## TiNbGa [P6$_{3}$/mmc]
r2SCAN results
magnetization M: 0.00 Bohr magnetons per atom

## Mg$_{2}$CoTa$_{2}$O$_{8}$ [C2/c]
r2SCAN results
remark: the magnetic order is undecided
magnetization M: 0.23 Bohr magnetons per atom

## NaCuNiSnO4 [P2/m]
r2SCAN results
magnetization M: 0.00 Bohr magnetons per atom

## ferroelectric orthorhombic hafnium(IV) oxide
PBE0 results
magnetization M: 0.00 Bohr magnetons per atom

## Tl$_{6}$ZnCl$_{8}$ [Fm$\bar{3}$m]
HSE06 results
magnetization M: 0.00 Bohr magnetons per atom

## Ti5Re4Al [R-3m]
r2SCAN results
magnetization M: 0.00 Bohr magnetons per atom

## Nb$_{6}$InC$_{4}$ [Cmcm]
r2SCAN results
magnetization M: 0.00 Bohr magnetons per atom

## ordered MgGeAs$_{1.5}$P$_{0.5}$ [C2]
r2SCAN+rVV10 results
magnetization M: 0.00 Bohr magnetons per atom

## CdInAlS$_{4}$ [I$\bar{4}$]
r2SCAN+rVV10 results
magnetization M: 0.00 Bohr magnetons per atom

## HfMn [Fd$\bar{3}$m]
r2SCAN results
remark: the magnetic order is undecided
magnetization M: 0.01 Bohr magnetons per atom

## Zr$_{2}$TiSi$_{2}$ [P4/mbm]
r2SCAN results
magnetization M: 0.00 Bohr magnetons per atom

## Ba$_{2}$CdTeO$_{6}$ [R$\bar{3}$]
r2SCAN results
magnetization M: 0.00 Bohr magnetons per atom